formula  symmetry  system  theory  remark  result
Ta-Cu compound TaCu₃  P4/mmm  -  EAM (force field)  doubtful: it relaxed to a cell whose proportions differ from the given one's by over 8%  volume 13 Å³ per atom
lanthanum chromium nickel oxide (La₂CrNiO₆)  R3̄  -  GGA-PBEsol  -  energy of formation -2.5 eV per atom
La2CuNiSb2  P-6m2  -  r²SCAN  -  volume 24 Å³ per atom
sodium lithium silver iodide (NaLi₂AgI₄)  I4̄2m  -4.5% [110] uniaxial strain  GGA-PBEsol  -  static permittivity 5
gallium aluminum nitride (GaAl₂N₃)  Imm2  under uniaxial strain of +1.5% in the [001] direction, other dimensions fixed  GGA-PBEsol  -  static permittivity 9
tin selenide (SnSe₂)  R3̄m  -  LDA  -  lowest optical phonon at the zone centre (negative if imaginary) 103.0 cm⁻¹
Rb2SrPb2Se4  C2/m  -  GGA-PBEsol  -  volume 34 Å³ per atom
hafnium zirconium platinum sulfide (HfZr₂PtS₈)  C2/m  -  r²SCAN  without LO-TO splitting  top optical phonon 337 cm⁻¹